First-principles data

Calculations on MgPbSeTe (space group R3m, #160) with HSE06@PBE yield a calculated band gap E_g of 0.90 eV. Calculations on Li2TaNbO6 (lithium tantalum niobium oxide) (space group R3, #146) with r²SCAN (remark: doubtful: it includes the strain energy of another functional's geometry) yield an E_f of -2.87 eV atom⁻¹.